Calculated properties

Compound & Space group & Case & Functional & Remark & Result \\
\hline
amorphous InGaZnO4 of low density (5.24 g/cm³) & - & O atom (neighbours Ga at 1.85 Å (which has 4 O), Ga at 1.88 Å (4 O), In at 2.23 Å (5 O); 2.75 Å from the defect) at interstitial H (charge -1; as H on metal; nearest metals In at 1.7 Å, Ga at 2.7 Å, Zn at 3.0 Å, Zn at 3.3 Å and Ga at 3.5 Å) & r2SCAN ΔSCF & not checked against measurements; a learned potential made the glass; usually not the lowest form at this charge; without the cell's charged background, about 0.2 eV higher per unit of positive charge & O 1s core-level shift (CLS) from the mean O binding energy in the pristine film 0.46 eV \\
the aqueous oxidation of the Si-Si bond of Si(GeH3)(SiH3)(OH)-SiH3 (a cluster model of SiGe) by H2O2 & - & 3 further explicit waters, etchant at 1 mol/L, multistep oxidation & r2SCAN-D4/SMD//B3LYP-D4 & this method missed its lab check & G$_{rel}$ of the reactant complex (RC) at 25 °C, with the infinitely separated reactants set to zero 14.7 kJ/mol; relative Gibbs energy of the intermediate adduct (25 °C, separated reactants taken as zero) 60.3 kJ/mol; TS2 free energy at 25 °C referenced to infinitely separated reactants (Si-O bond making, Si-Si and O-O bond breaking, 2 H transfers) 61.6 kJ/mol; Gibbs free energy change from the separated reactants to the product complex at 25 °C -492.3 kJ/mol \\
gaseous SiH2I2⁻ & - & doublet, anion of: diiodosilane & ωB97X-D3(BJ) & - & zero-point energy correction 0.462 eV; smallest harmonic wavenumber 86 cm^-1; highest normal-mode frequency (harmonic) 2188 cm^-1 \\
the gas-phase ligand exchange WCl5 + Zn(C2H5)2 → W(C2H5)Cl4 + Zn(C2H5)Cl & - & - & CCSD(T)//ωB97X-D3(BJ) & not checked against measurements; strong spin-orbit coupling is left out & molar reaction enthalpy Δ$_r$H at T = 298 K -85.6 kJ/mol \\
freestanding (210)-oriented antipolar Pbca HfO$_2$ thin film with a thickness of 12 cation layers & - & Miller indices referred to a 10.0 × 5.2 × 5.0 Å cell, clean surface & r2SCAN+rVV10 & not checked against measurements & average bond length d$_{avg}$ in cation layer 1 from the surface (mean of both sides of the slab) 2.061 Å; average bond length d$_{avg}$ in cation layer 2 from the surface (mean of both sides of the slab) 2.128 Å; average bond length d$_{avg}$ in cation layer 3 from the surface (mean of both sides of the slab) 2.127 Å; average bond length d$_{avg}$ in cation layer 4 from the surface (mean of both sides of the slab) 2.132 Å; average bond length d$_{avg}$ in cation layer 5 from the surface (mean of both sides of the slab) 2.133 Å; average bond length d$_{avg}$ in cation layer 6 from the surface (mean of both sides of the slab) 2.133 Å \\
V_O–F complex near the a-Al$_2$O$_3$/a-InGaZnO$_4$ interface & - & depth in a-InGaZnO$_4$ = 6.4 Å, relative to interface 1 & HSE06 & one site in one model; the defect moves or rebonds away from this site; a lower structure may be missing; includes a wider rearrangement of the stack; not checked against measurements & binding energy relative to interstitial F 6.3 Å into amorphous InGaZnO$_4$, bound positive, Fermi level at the amorphous InGaZnO$_4$ conduction band edge 0.62 eV \\
isolated Y atom on a suspended pristine 1T-PtSe$_2$ monolayer & - & - & rev-vdW-DF2 on r2SCAN+rVV10 geometries & not checked against measurements; may not be converged & energy barrier for passing through the monolayer from its lowest-energy site 2.10 eV \\
defect-free O site near the all-amorphous interface of HfO$_2$ on InGaZnO$_4$ & - & 0.1 Å into the amorphous InGaZnO4 from interface 2, total charge +1, reaction: O-H → H on another O, sought towards the channel's middle & r2SCAN & one path at one site in one model; not checked against measurements & forward energy barrier 0.95 eV; back-reaction barrier, E$_b$,rev 1.00 eV; ΔE$_{rxn}$ -0.05 eV \\
C in place of one Si atom 3.8 Å below the Co/Si-terminated CoSi2(110) surface & - & - & rev-vdW-DF2 & - & vertical position of C above the clean surface's outermost atoms -4.25 Å; Δr(C) relative to the lattice site 0.55 Å; minimum C–Co interatomic distance 1.87 Å; partial charge on C from Bader analysis -0.78 e; maximum host-atom displacement 0.99 Å \\
zinc-blende SiC & - & V$_{Si}$, 3C polytype, charge +1, spin 1/2, about C2v symmetry, nucleus: C with 4 Si at 1.89 to 1.90 Å, 5.43 Å from the atom with the most spin, mean of 4 alike & r2SCAN on HSE06 geometries & a lower, rearranged state exists; the state is in doubt; may be spin-contaminated & Voronoi atomic spin population ρ -0.013 electrons \\
a-SiO$_2$ with a surface OH coverage of 4.1 per nm² & - & tricarbonyl(trimethylenemethane)ruthenium adsorbed on a full inhibitor layer of acetic acid (bound by AcOH + OH* → C2H3O2* + H2O; 3.4 per nm²), surface cell area 1.45 nm² & rev-vdW-DF2//r2SCAN+rVV10 & not checked against measurements; one patch of a glass that a learned potential made; the slab has a lower form & molecular ΔE$_{ads}$ (negative for binding) -0.54 eV \\
Ta(CH$_3$)$_4$Cl* on Al-terminated Al$_3$Ta(110) & - & - & RPBE//rev-vdW-DF2 & the same calculation in rev-vdW-DF2 missed its lab check & formation energy (reference phases: Ta(s), CH$_4$(g), HCl(g), H$_2$(g)) 3.29 eV \\
substitutional Al on Ti sites at the (011) twin boundary in C54 TiSi$_2$ & - & 3.53 solutes/nm², a < b < c setting & LAK + Landauer transport & the same calculation in r2SCAN missed its lab check on pure metals' clean boundaries; may not be converged & solute-induced increase in specific grain boundary resistance 1.11 fΩ m²; AR 1.93 fΩ m²; mean reflection coefficient for electrons 54.3 %; area-normalized Landauer conductance 0.2816 ×10¹⁵ S/m² \\
O vacancy close to the Si(001)/HfO$_2$ interface & - & 0.3 Å into the amorphous HfO2 from interface 1, the upper (001) face of Si against HfO2, at a site bonded to 1 Hf + 2 Si, Fermi level at the VBM of Si, against O2 molecules & r2SCAN & one site in one model; the defect moves or rebonds away from this site; a nearby site is lower; not checked against measurements & E^f (q = 0) 5.24 eV \\
amorphous InGaZnO_x (In/Ga/Zn molar ratio 1/3/2) & - & In atom (bonded to 5 O and 1 H; to 6 O without the defect; 2.00 Å from the defect) at an O vacancy holding two H (charge +2; as one H on metal and a hydroxyl; the missing O was bonded to 2 In and 1 Ga; nearest metals Ga at 1.9 Å, In at 2.1 Å, In at 2.2 Å, Ga at 3.2 Å and Ga at 3.2 Å) & r2SCAN & such values missed their lab check, which had only other elements; a learned potential made the glass; the sign means little, as η is near 1 & quadrupole coupling constant C_Q of ¹¹⁵In -178 MHz; quadrupole asymmetry parameter η 0.99 \\
the aqueous cleavage of the Si-N bond of Si(NH2)2(OH)-NH2 (a cluster model of silicon nitride) by HF with H3O⁺ & - & 3 further explicit waters, etchant at 1 mol/L, its parts already together, associative path & ωB97M-V/SMD//B3LYP-D4 & this method missed its lab check; the change with temperature is unreliable; another path, with a much lower barrier, may be taken instead; ωB97M-V's Si-N barriers are far below those from measured etch rates & activation free energy at 80 °C (largest rise from the reactants or any earlier minimum) 46.0 kJ/mol; log10 of the per-bond transition state theory rate in s⁻¹ at 80 °C with 1 M preformed etchant complex 6.1 \\
the Cu adatom on Al/Cu-terminated D513 Cu2Al3(11-20) & - & ideal cut & r2SCAN & not checked against measurements; this ideal face wouldn't be stable in equilibrium; the path runs obliquely to this direction & Vineyard prefactor for hopping along [001] 4.1 THz; magnitude of the imaginary phonon frequency at the diffusion saddle point, along [001] 1.8 THz \\
HfZrO4 & Pc & vacancy of Zr, net spin 1 μB at charge -3 and 0 μB at charge -4, in a metastable form at charge -4 & DD-r2SCAN & one charge is never the lowest (negative U); such values missed their lab check & lattice relaxation energy in charge state -3, starting from the relaxed structure of charge state -4 1.55 eV; Huang–Rhys factor in charge state -3, starting from the geometry of charge state -4 43; effective mode energy in charge state -3, one-dimensional -3/-4 configuration coordinate 32 meV; lattice relaxation energy in charge state -4, starting from the relaxed structure of charge state -3 1.73 eV; Huang–Rhys factor in charge state -4, starting from the geometry of charge state -3 45; effective mode energy in charge state -4, one-dimensional -3/-4 configuration coordinate 34 meV \\
CF$_3$COOH on the 2×1 reconstructed Si(100) surface terminated by one Cl per dimer atom & - & non-dissociative adsorption, θ = 0.85 nm⁻² & ωB97M-V//r2SCAN+rVV10 & not checked against measurements; at best metastable, as a reacted form is lower in r2SCAN+rVV10 & electronic adsorption energy ΔE$_{ads}$, exothermic negative -0.30 eV \\
*SiCl$_2$N(C(CH$_3$)(NCH$_3$))(CH$_3$) → *SiClN(C(CH$_3$)(NCH$_3$))(CH$_3$) + *Cl on δ-Ni$_2$Si(100) (Ni-term., b < a < c) & - & - & harmonic transition-state theory on optB88-vdW//rev-vdW-DF2 & the same calculation in rev-vdW-DF2 missed its lab check on barriers & log10(k$_f$/s⁻¹) at 200 °C 7.9; log10(k$_f$/s⁻¹) at 300 °C 8.6; log10(k$_f$/s⁻¹) at 400 °C 9.1; log10(k$_{rev}$/s⁻¹) at 300 °C, per site at unit coverages 6.3 \\
HMe-amd adsorbed on Al/Co-terminated CoAl(110) & - & HMe-amd: N,N'-dimethylacetamidine & RPBE//rev-vdW-DF2 & the same calculation in rev-vdW-DF2 missed its lab check & adsorbate binding energy (negative = attractive) -0.22 eV; formation energy w.r.t. CH$_4$(g) + NH$_3$(g) + H$_2$(g) 5.10 eV \\
amorphous In-Ga mixed oxide with a molar In-to-Ga ratio of 3:1 & - & In atom (neighbours O at 2.10, 2.15, 2.16, 2.19, 2.36 and 2.36 Å; nearest metal In at 3.12 Å; 4.72 Å from the defect) at an O vacancy holding one H (charge 0; as H on metal; the missing O was bonded to 4 In; nearest metals In at 1.9 Å, In at 2.0 Å, In at 2.4 Å, In at 3.8 Å and In at 3.8 Å) & HSE06 on r2SCAN geometries & not checked against measurements; a learned potential made the glass; it may ionize in a larger cell; this method's Ga and In couplings were 30 to 70% too small in two measured radicals; the isotropic part lacks core polarization; this form is never the stable one in HSE06 & a$_{iso}$(¹¹⁵In) 144 MHz; ¹¹⁵In hyperfine interaction along the principal axis of weakest coupling 141 MHz; second-strongest principal hyperfine coupling to the indium-115 nucleus 141 MHz; largest-magnitude eigenvalue of the In-115 hyperfine matrix 148 MHz \\
hydrolytic Si–Si cleavage by solvent water at a Si(OH)F-Si edge position of the H-passivated Si10 cage mimicking Si(100) & - & associative reaction in pure water with 3 more waters included explicitly, alternative to the lowest route found & PBE0-D3(BJ)/SMD//B3LYP-D4 & this method missed its lab check & activation free energy at 25 °C (largest rise from the reactants or any earlier minimum) 72.8 kJ/mol \\
Si dangling bond (backed by two O and one Ge) with added F near the interface of SiO2 on Ge(001) & - & depth in a-SiO$_2$ = 1.1 Å, relative to interface 2 & r2SCAN & one site in one model; the site was built around H, so may be tight; a lower structure may be missing; not checked against measurements & binding energy relative to an isolated F atom with the Fermi level at the Ge valence band maximum (positive = bound) 5.56 eV; E$_b$ vs. free F atom (E$_F$ at Ge midgap, positive if bound) 5.69 eV; F binding energy with respect to the isolated atom, Fermi energy at the conduction-band edge of Ge (positive if binding is favourable) 5.82 eV \\
MgO with the sodium chloride structure & - & (001) film coherently strained by +2% in plane, I4/mmm, pseudocubic frame with a ≤ b, monodomain at 0 K and fixed strain & PBEsol & not checked against measurements; r2SCAN+rVV10 misses the rise in permittivity seen in real (Be,Mg)O films & mean static relative permittivity 11.5; out-of-plane static dielectric constant 8.55; static ε$_r$ (E ∥ a) 13.0; static dielectric constant along b 13.0; c-axis static dielectric constant 8.55 \\
amorphous InGaZnO_x (In/Ga/Zn molar ratio 3/2/1) & - & O atom (bonded to 3 In; 3.13 Å from the defect) at an O vacancy holding one H (charge -1; as H on metal; the missing O was bonded to 2 In, 1 Ga and 1 Zn; nearest metals Ga at 2.1 Å, In at 2.1 Å, Zn at 2.4 Å, In at 2.5 Å and In at 3.6 Å) & r2SCAN & such values missed their lab check; a learned potential made the glass; metals trap two of the electrons, and in HSE06 such forms are almost never as stable as charge +1; includes a lasting rearrangement of the glass & ¹⁷O NMR quadrupolar coupling parameter C_Q 4.49 MHz; quadrupole asymmetry parameter η 0.45 \\
cubic ScAl & Pm$\bar{3}$m & V_Sc–H complex, H neighboring 2 Al and 3 Sc, vacancy creation included, reference states: H$_2$(g) for added H, elemental scandium for removed Sc & RPBE on rescaled r2SCAN geometries & not checked against measurements & solution energy E$_{sol}$ excluding zero-point energy 1.37 eV; solution energy including r2SCAN zero-point energy 1.40 eV \\
Si$_{28}$B$_6$P$_4$O$_{75}$ model of BPSG with three B and two P for every 14 Si & - & one Cl2 molecule, bottleneck in one cell, ring of 6 Si + 1 B + 1 P + 8 O, center 1.83 Å from the closest atom of the pristine glass, closest contact d(Cl–O) = 2.69 Å & PBE0-D3(BJ) on r2SCAN+rVV10 geometries & not checked against measurements; the glass is a bond-switching model; a lower path may be missing & gas permeation barrier, taken as the maximum insertion energy along the easiest path through the glass with respect to the free gas 1.52 eV; percolation barrier for diffusion through the glass, measured from the deepest site 1.71 eV \\
Zn/Ti co-substituted wurtzite AlN with cation-site fractions of 16.7% Zn and 16.7% Ti & - & (0001) growth plane, -1% biaxial strain, disorder represented by a single quasi-random Al$_{32}$Zn$_8$Ti$_8$N$_{48}$ supercell & r2SCAN+rVV10 & - & crystallographic density 3.923 g/cm3; effective polar phonon frequency perpendicular to c 625 cm^-1; effective polar phonon frequency along c 556 cm^-1 \\
gaseous Mo(NH2) & - & name: amidomolybdenum & ωB97M-V//ωB97X-D3(BJ) & - & Mo 5s character of the excess-electron orbital in the relaxed anion 85 %; Mo 4d character of the excess-electron orbital in the relaxed anion 4 %; proportion of the additional electron's orbital in the relaxed negative ion not described by the free atoms' occupied shells 9 %; root-mean-square (RMS) radius of the orbital occupied by the extra electron in the geometry-optimized anion 2.9 Å \\
gaseous RuCl(CO) & - & name: carbonylchlororuthenium & CCSD(T)//ωB97X-D3(BJ) & not checked against measurements; a ground state's spin is unsure & VIE 9.39 eV; adiabatic ionization energy 8.63 eV; electron affinity at the fixed neutral geometry 2.30 eV; electron affinity (adiabatic) 2.53 eV \\
bare Ru(0001) surface & - & C atom (in C4CrO4; bonded to O and Cr, and to 2 Ru of the surface) of reacted Cr(CO)6 (split into C4CrO4 (on Ru) and 2 × CO (on Ru)), surface concentration Γ = 0.99 nm⁻² & r2SCAN+rVV10 & other products may be lower & C–O bond length 1.22 Å; C–Cr bond length 1.91 Å; shortest C(adsorbate)–Ru(surface) bond length 2.28 Å; max. C-Ru bond length (adsorbate-substrate) 2.33 Å; height z (z = 0 at the top heavy atom of the adsorbate-free surface) 1.9 Å \\